Compound, System, Functional, Remark, Result
ring cleavage of surface-bound cyclo[C(CHCH)CHCHCHCH] to give the open-chain species CHCHCHCHCCHCH* on Rh(100), -, rev-vdW-DF2, not checked against measurements, "energy change of the surface reaction, each species adsorbed on its own 0.38 eV"
Si₃₂C₁₆O₄₈H₃₂ model of organosilicate glass (SiCOH) in which one bridge in four is CH₂, "reaction Si-C + CH3OH → Si-OCH3 + H-C of one molecule with one Si-C bond, typical-bond average, N = 3", r2SCAN on r2SCAN+rVV10 geometries, the same calculation in r2SCAN+rVV10 missed its lab check on reaction energies; the glass is a bond-switching model, energy of the product minus that of the free molecule plus the empty glass 0.05 eV
the reaction H2O2* → OOH* + H* on Ir(111) precovered with 2.5 Me-amd per nm², "1.61 nm² cell, Me-amd: N,N'-dimethylacetamidinate", optB88-vdW//rev-vdW-DF2, not checked against measurements; an adsorbed state may be short-lived, "energy change of the surface reaction, each species adsorbed on its own -0.10 eV"
amorphous La2Si2O7, "reaction Si-O + CH3OH → Si-OCH3 + H-O of one molecule with one Si-O bond, at one 1.64 Å bond picked as typical, with the attacked Si bonded to 4 O, and the leaving O to 1 Si and 2 La at angles of 95° and 118° to the bond", r2SCAN on r2SCAN+rVV10 geometries, the same calculation in r2SCAN+rVV10 missed its lab check on reaction energies; a learned potential made the glass; other bonds change too; the search is unsure in glasses with a metal; the molecule splits at another bond first, energy of the product minus that of the free molecule plus the empty glass 2.25 eV